Calculated properties

trigonal N2WZn (P3m1, #156), temperature: 300 / Boltzmann equation in r2SCAN (remark: without scattering by electrons) / Tr(κ_L)/3 at room temperature from DFT (r2SCAN) and the Boltzmann transport equation: 20.22 W/m-K / r2SCAN phonon thermal conductivity κ_ph in the direction of poorest heat conduction at room temperature: 9.77 W/m-K / lattice thermal conductivity anisotropy κ_max/κ_min at room temperature (r2SCAN): 2.6
tetragonal Fe4Ni5 (I4/mmm, #139) / phonons alone in PBEsol, with the spins held in order, at 300 K / electron MFP for e-ph scattering ℓ_e-ph(300 K): 56.4 nm / phonon contribution to the electrical resistivity at room temperature: 2.67 μΩ-cm
CsCl3 (Pnma) / HSE06+D3 / theoretical smallest direct band-gap energy E_g,dir: 4.20 eV / theoretical energy gap including spin-orbit interaction: 4.14 eV / crystallographic density D_x: 3.01 g/cm^3 / ΔE vs. competing phases: -22 meV atom⁻¹
trigonal Cr16O25 (P-3, #147) / r2SCAN+U / maximum magnetic moment on an individual atom: 2.42 μ_B / volume magnetization μ_0M: 0.00 T / FM stabilisation energy against the most favourable competing order: -41 meV per magnetic atom
rhombohedral As2Pb3 (R-3m, #166) / r2SCAN, with independent particles / k (film, λ = 193 nm): 1.68 / index of refraction of the film at 193 nm: 0.81
LaSn3 (Cmcm) / DFT (LDA) / crystallographic density D_x: 7.46 g/cm^3 / ΔE vs. competing phases: 57 meV atom⁻¹ / density of states at the Fermi level: 0.37 per eV per atom
tetragonal Ba2Sb4Si (I-42d, #122), temperature: 300, carriers: electrons, doping: 19 / AMSET, without screening, in r2SCAN with spin-orbit coupling / AMSET-calculated electron mobility μ_e at room temperature: 35 cm²/(V s) / Seebeck coefficient calculated with AMSET at room temperature and an electron concentration of 10¹⁹ cm⁻³: -328 uV/K / n-type PF_max at room temperature calculated with AMSET: 11.0 μW/(cm K²)
monoclinic AlBi2Cs3 (P21/c, #14) / r2SCAN+rVV10 / incompressibility: 12 GPa